Computed values

optB86b-vdW run on La2ZnPdO6 in No. 148 finished: electron effective mass m* = 1.54 m_e
DFT-PBEsol run on ordered AlSI0.5Br0.5 in No. 8 (remark: doubtful) finished: electron effective mass m* = 0.59 m_e
DFT-r2SCAN run on InPOTeSe2 in No. 1 (remark: doubtful) finished: electron effective mass m* = 0.85 m_e
r2SCAN+rVV10 run on Ga3VO7 in R3m (remark: doubtful) finished: electron effective mass m* = 5.02 m_e
r2SCAN+D3(BJ) run on ordered BiSbS1.5Se1.5 in No. 160 finished: electron effective mass m* = 0.22 m_e
vdW-DF-cx run on ordered MgS0.2Te0.8 in No. 119 finished: electron effective mass m* = 0.21 m_e
DFT-PBEsol run on RbTaSI2Cl2 in No. 5 (remark: doubtful) finished: electron effective mass m* = 1.77 m_e
vdW-DF-cx run on SrLaAsS in No. 160 finished: electron effective mass m* = 0.31 m_e
DFT-r2SCAN run on Ba3Hf2PbO9 in No. 164 (remark: doubtful) finished: electron effective mass m* = 0.65 m_e
DFT-r2SCAN run on Ba2Zn2OSe2F2 in No. 139 finished: electron effective mass m* = 0.35 m_e
r2SCAN+D3(BJ) run on ordered Cs0.2K0.8F in No. 12 finished: electron effective mass m* = 0.51 m_e
HISS+SOC run on Y2ZnGeO6 in R3 finished: electron effective mass m* = 0.47 m_e
DFT-PBEsol run on Te2P2S in No. 166 finished: electron effective mass m* = 0.09 m_e
HLE16 run on GaAsSiS in No. 156 finished: electron effective mass m* = 0.39 m_e
MGGAC run on PbCdSe2 in No. 26 finished: electron effective mass m* = 0.48 m_e
TASK run on ordered PbS0.2Se0.4Te0.4 in No. 160 (remark: doubtful) finished: electron effective mass m* = 0.18 m_e
DFT-PBEsol run on Ga6P3As2Sb in No. 25 finished: electron effective mass m* = 0.06 m_e
SG4 run on BeZnTeS in No. 6 finished: electron effective mass m* = 0.27 m_e
r2SCAN+rVV10 run on ordered MoS0.25Se1.25Te0.5 in No. 6 (remark: doubtful) finished: electron effective mass m* = 0.60 m_e
DFT-r2SCAN run on BeAg2SiTe4 in No. 121 finished: electron effective mass m* = 0.29 m_e
DFT-PBEsol run on Cs3OI in Pm-3m finished: electron effective mass m* = 0.30 m_e
DFT-r2SCAN run on Cu2CdTiS2Se2 in No. 5 finished: electron effective mass m* = 0.87 m_e
DFT (LDA) run on KRb2InF4 in Pm (remark: doubtful) finished: electron effective mass m* = 0.65 m_e
DFT-r2SCAN run on Sn2Bi2TeS4 in Cm finished: electron effective mass m* = 0.28 m_e